Computed values

formula & system & functional & remark & energy change on moving the solute from its most stable bulk Ru site to the most stable segregation site (negative if bound) [eV] \\
\hline
Co at the (11-22)[1-100] symmetric tilt grain boundary in hcp Ru & 1.06 solute atoms per nm² & DFT-r2SCAN & this method missed its lab check & -0.16 \\